| crystal | space group | case | method | result | observed |
|---|---|---|---|---|---|
| InAs | Pa-3 | - | PET-OMat-S (machine-learned potential) | G_Hill 24.32 GPa; VRH Young's modulus 62.06 GPa; c11 79.41 GPa; c12 29.43 GPa; c44 23.89 GPa; isotropic Poisson ratio (VRH) 0.276 | InAs (F-43m): shear modulus 30.5 GPa (isotropic average), Young's modulus 74 GPa, Poisson's ratio 0.28 (polycrystal) |
| MoSnS₄ | - | freestanding sheet | r2SCAN | density of states within about 0.2 eV of the Fermi energy 0.373 states/eV per atom | - |
| ZrPbPBr | - | sheet, +2.4% biaxial strain in its plane | PBEsol | density of states within about 0.2 eV of the Fermi energy 0.446 states/eV per atom; strain energy Es 7.757 meV per atom; average in-plane stress (tensile positive) 1.976 N/m | - |
| InGa3Te4 | P3m1 | +1.6% biaxial strain in the (0001) plane | PET-OMAD-S+D3(BJ) (machine-learned potential) | mean atomic volume 29.6 Å^3/atom | - |